Simulation summary

formula, case, theory, remark, ΔrH(298 K) [eV]
reaction Rh(C2H4)2Cp(g) + AlCl3(g) + 2 H2(g) → RhAl(s) + CpH(g) + 2 C2H4(g) + 3 HCl(g), -, ωB97M(2) with measured sublimation enthalpies and rev-vdW-DF2's formation energy of the solid, the same calculation in ωB97M-V missed its lab check, 1.44
reaction Mo((CH3)3CN)2Cl2(g) + chd(g) → Mo(s) + C6H6(g) + 2 CH3C(CH3)NH(g) + C2H4(g) + 2 HCl(g), "chd: 1,3-cyclohexadiene", CCSD(T) with measured sublimation enthalpies, -, 2.07